Computed values

| Compound | Symmetry | Method | Frequency-pressure slope of the highest phonon mode [cm-1/GPa] | Mode Grüneisen parameter γ(ω_max) | Minimum mode Grüneisen parameter for frequencies at or above 50 cm-1 | K [GPa] |
|---|---|---|---|---|---|---|
| cubic ordered Ga0.875Al0.125Sb | F-43m | r2SCAN+rVV10 | 7.3 | 1.27 | -1.8 | 56 |
| orthorhombic Nb2C | Pnma | r2SCAN | 3.3 | 1.19 | 0.99 | 237 |
| RuSe2 | Pa-3 | r2SCAN | 3.3 | 1.78 | 0.9 | 149 |
| rhombohedral AuBiS2 | R-3m | r2SCAN+rVV10 | 7.8 | 0.86 | 0.46 | 44 |
| cubic ZrBaO3 | - | r2SCAN | 7.6 | 2.50 | -0.78 | 163 |
| tetragonal AlCo8 | I4/mmm | r2SCAN | 2.8 | 1.64 | 1.28 | 196 |
| cubic Mn7CdO12 | - | r2SCAN+U | 4.6 | 1.58 | 0.1 | 203 |
| orthorhombic BiSbS3 | Pnma | r2SCAN+rVV10 | -4.5 | -0.40 | -1.12 | 28 |
| cubic AlMn3C | Pm-3m | r2SCAN | 6.8 | 1.18 | 0.45 | 116 |
| orthorhombic AlAuCa | Pnma | r2SCAN | 6.7 | 1.81 | 1.3 | 74 |
| orthorhombic InP4N7 | Pmn21 | r2SCAN | 1.7 | 0.15 | -0.06 | 118 |
| Zn4Se3S | R3m | r2SCAN | 5.8 | 1.24 | -1.0 | 68 |
| Pd2NbAl | P4/mmm | r2SCAN | 3.5 | 2.17 | 1.9 | 189 |
| Nd4Sb3 | I-43d | r2SCAN+rVV10 | 3.9 | 1.70 | 0.4 | 66 |
| orthorhombic EuCO3 | Pnma | r2SCAN | 3.1 | 0.13 | -0.6 | 63 |
| monoclinic AgGeF5 | C2/c | r2SCAN | 7.9 | 0.41 | 0.01 | 33 |